Simulation summary

amorphous SiO2 film surface with an areal OH density of 4.1/nm², reaction O-H* + MoCl5 → O-MoCl4* + HCl at a full inhibitor layer of HCOOH (bound by HCOOH + OH* → CHO2* + H2O; 4.1 per nm²), less one molecule per cell,, supercell area 1.45 nm², p_gas = 10 Pa by transition-state theory on optB88-vdW//r²SCAN+rVV10 (remark: not checked against measurements; one patch of a glass that a learned potential made; the slab has a lower form; with estimated vibrations) => log10 k_fwd (k_fwd in s⁻¹, adsorbed reactant) at 400 °C 0.1